Calculated properties

## Co<sub>2</sub>MoSi<sub>3</sub>Ti<sub>3</sub> (#38), (0 1 0) surface, 5.4 Å film
GGA-PBEsol results
D(E) averaged from about 0.2 eV below to about 0.2 eV above E<sub>F</sub>: 0.870 states/eV per atom
spin polarization near the Fermi level: -12.49 %
highest spin magnetic moment among all atomic sites: 0.478 Bohr magnetons

## AgPt<sub>4</sub>Zn<sub>5</sub> (#123), (1 0 1) surface, 8.4 Å film
r2SCAN meta-GGA results
D(E) averaged from about 0.2 eV below to about 0.2 eV above E<sub>F</sub>: 0.306 states/eV per atom

## Ca<sub>2</sub>Pd<sub>2</sub>Sr (#127), (1 0 0) surface, 7.9 Å film
r2SCAN+SOC results
remark: doubtful
D(E) averaged from about 0.2 eV below to about 0.2 eV above E<sub>F</sub>: 0.388 states/eV per atom

## AgZn<sub>4</sub> (#71), (0 0 1) surface, 20.4 Å film
GGA-PBEsol results
D(E) averaged from about 0.2 eV below to about 0.2 eV above E<sub>F</sub>: 0.340 states/eV per atom

## Al<sub>4</sub>CuIr<sub>2</sub> (#166), (0001) surface, 13.3 Å film
DFT-LDA results
remark: doubtful: the k-mesh, or the interpolation on it, may be too coarse
D(E) averaged from about 0.2 eV below to about 0.2 eV above E<sub>F</sub>: 0.272 states/eV per atom

## Pt4Au5 (I4/mmm), (110) surface, 12.1 Å film
HSE06 hybrid DFT results
remark: doubtful
D(E) averaged from about 0.2 eV below to about 0.2 eV above E<sub>F</sub>: 0.428 states/eV per atom

## SrCu2In5 (C2/m), (001) surface, 4.0 Å film
BEEF-vdW results
D(E) averaged from about 0.2 eV below to about 0.2 eV above E<sub>F</sub>: 0.900 states/eV per atom

## SrCa2Zn2 (I4/mmm), (100) surface, 9.8 Å film
TM results
D(E) averaged from about 0.2 eV below to about 0.2 eV above E<sub>F</sub>: 0.900 states/eV per atom

## C<sub>3</sub>Ti<sub>2</sub>Zr<sub>2</sub> (#12), (0 0 1) surface, 15.8 Å film
r2SCAN meta-GGA results
D(E) averaged from about 0.2 eV below to about 0.2 eV above E<sub>F</sub>: 0.573 states/eV per atom

## ordered TiGe<sub>0.5</sub>Si<sub>1.5</sub> (#25), (1 1 0) surface, 6.7 Å film
HSE06 hybrid DFT results
D(E) averaged from about 0.2 eV below to about 0.2 eV above E<sub>F</sub>: 0.397 states/eV per atom

## PdPtSi<sub>2</sub> (#26)
r2SCAN meta-GGA results
D(E) averaged from about 0.2 eV below to about 0.2 eV above E<sub>F</sub>: 0.234 states/eV per atom

## Fe2CoPt2Ni (P4mm)
HSE06 hybrid DFT results
D(E) averaged from about 0.2 eV below to about 0.2 eV above E<sub>F</sub>: 0.359 states/eV per atom
spin polarization near the Fermi level: -42.26 %
highest spin magnetic moment among all atomic sites: 3.509 Bohr magnetons

## Ag<sub>3</sub>CoZn<sub>4</sub> (#123), (1 1 0) surface, 8.0 Å film
GGA-PBEsol results
D(E) averaged from about 0.2 eV below to about 0.2 eV above E<sub>F</sub>: 0.576 states/eV per atom
highest spin magnetic moment among all atomic sites: 1.107 Bohr magnetons

## orthorhombic PtSi (#62)
DFT-LDA results
D(E) averaged from about 0.2 eV below to about 0.2 eV above E<sub>F</sub>: 0.244 states/eV per atom

## CuPd<sub>3</sub> (#194), (0001) surface, 8.9 Å film
GGA-PBEsol results
D(E) averaged from about 0.2 eV below to about 0.2 eV above E<sub>F</sub>: 1.249 states/eV per atom

## ordered Hf<sub>0.5</sub>Ti<sub>0.5</sub>Te<sub>2</sub> (#10), atomically thin sheet, 2 layers
HSE06+D3(BJ) results
D(E) averaged from about 0.2 eV below to about 0.2 eV above E<sub>F</sub>: 0.185 states/eV per atom

## Mo<sub>2</sub>TaTi (#63), (1 1 0) surface, 10.3 Å film
SOGGA results
D(E) averaged from about 0.2 eV below to about 0.2 eV above E<sub>F</sub>: 1.183 states/eV per atom

## KTlAu2Te2 (P-3m1)
GGA-PBEsol results
D(E) averaged from about 0.2 eV below to about 0.2 eV above E<sub>F</sub>: 0.044 states/eV per atom
G<sub>Hill</sub>: 14.80 GPa
Hill-averaged Young's modulus: 38.97 GPa
elastic modulus C<sub>11</sub>: 90.90 GPa
elastic modulus C<sub>12</sub>: 61.03 GPa
elastic modulus C<sub>13</sub>: 15.98 GPa

## B<sub>2</sub>Cr<sub>3</sub> (#127)
r2SCAN meta-GGA results
D(E) averaged from about 0.2 eV below to about 0.2 eV above E<sub>F</sub>: 0.706 states/eV per atom

## Co<sub>3</sub>Ni<sub>2</sub>Rh (#156), (11-20) surface, 3.8 Å film
PBEsol+SOC results
D(E) averaged from about 0.2 eV below to about 0.2 eV above E<sub>F</sub>: 1.504 states/eV per atom
highest spin magnetic moment among all atomic sites: 1.945 Bohr magnetons
largest orbital moment magnitude on any atom: 0.094 Bohr magnetons

## AlTa<sub>2</sub> (#140), (1 0 1) surface, 9.9 Å film
r2SCAN+SOC results
D(E) averaged from about 0.2 eV below to about 0.2 eV above E<sub>F</sub>: 0.796 states/eV per atom

## Hf<sub>2</sub>Si<sub>2</sub>W (#127), (1 0 0) surface, 13.2 Å film
HSE06 hybrid DFT results
D(E) averaged from about 0.2 eV below to about 0.2 eV above E<sub>F</sub>: 0.509 states/eV per atom

## CuRh<sub>2</sub>W (#139), (1 0 0) surface, 7.7 Å film
r2SCAN meta-GGA results
D(E) averaged from about 0.2 eV below to about 0.2 eV above E<sub>F</sub>: 0.984 states/eV per atom

## NiPtW (#107)
r2SCAN meta-GGA results
D(E) averaged from about 0.2 eV below to about 0.2 eV above E<sub>F</sub>: 0.826 states/eV per atom
Fermi velocity averaged over the Fermi surface: 4.016 10⁵ m/s

## CaNiSi<sub>2</sub> (#63), (0 0 1) surface, 3.9 Å film
r2SCAN meta-GGA results
D(E) averaged from about 0.2 eV below to about 0.2 eV above E<sub>F</sub>: 0.596 states/eV per atom

## Ag<sub>2</sub>GeLaSn (#107), (1 0 0) surface, 8.8 Å film
r2SCAN meta-GGA results
D(E) averaged from about 0.2 eV below to about 0.2 eV above E<sub>F</sub>: 0.459 states/eV per atom

## LaMgRhSi<sub>2</sub> (#119), (1 0 0) surface, 4.1 Å film
r2SCAN+SOC results
D(E) averaged from about 0.2 eV below to about 0.2 eV above E<sub>F</sub>: 0.626 states/eV per atom

## NiS<sub>4</sub>Ta<sub>2</sub> (#164)
DFT-LDA results
D(E) averaged from about 0.2 eV below to about 0.2 eV above E<sub>F</sub>: 0.547 states/eV per atom
highest spin magnetic moment among all atomic sites: 0.000 Bohr magnetons

## F<sub>6</sub>NaNiRb<sub>2</sub> (#225), (1 1 0) surface, 11.8 Å film
r2SCAN meta-GGA results
D(E) averaged from about 0.2 eV below to about 0.2 eV above E<sub>F</sub>: 0.270 states/eV per atom
spin polarization near the Fermi level: -0.44 %

## Fe3CoNi (P4mm), (110) surface, 6.9 Å film
GGA-PBEsol results
D(E) averaged from about 0.2 eV below to about 0.2 eV above E<sub>F</sub>: 1.167 states/eV per atom
spin polarization near the Fermi level: -53.69 %
highest spin magnetic moment among all atomic sites: 2.942 Bohr magnetons

## Ga<sub>2</sub>InNi<sub>2</sub> (#164)
WC results
D(E) averaged from about 0.2 eV below to about 0.2 eV above E<sub>F</sub>: 0.327 states/eV per atom

## AuSb<sub>4</sub>Sn<sub>5</sub> (#139), (1 0 0) surface, 6.4 Å film
r2SCAN meta-GGA results
remark: doubtful
D(E) averaged from about 0.2 eV below to about 0.2 eV above E<sub>F</sub>: 0.426 states/eV per atom